* InGa<sub>3</sub>Te<sub>2</sub>Se<sub>2</sub> in P3m1, #156: PBE+D3(BJ) enthalpy of formation -0.39 eV per atom
* GeSi4C5 in P3m1, on the lattice of SnSi4C5: GFN1-xTB (tight binding) K<sub>0</sub> 184 GPa
* MnSbSe2I in C2/m, +4.5% biaxial strain in the (001) plane: DFT (PBE) theoretical energy band gap 0.33 eV
* Al<sub>2</sub>NP in P3m1, #156, +0.5% biaxial strain in the (0001) plane: SevenNet-l3i5 (machine-learned potential) volume per atom 14.8 Å³/atom